Computed values

ScIn3GaN5 in Imm2, (100) surface, thickness t = 3.4 Å by r2SCAN+D3(BJ)-ATM (remark: doubtful: the cells may differ in a second way, such as a distortion that only some of them made, so their differences needn't come from the stated change) → surface energy 1.2 J/m2
thallium manganese chloride in Pnma, (001) surface, thickness t = 14.4 Å by EV93 → magnetic moment per atom 1.0 Bohr magnetons per atom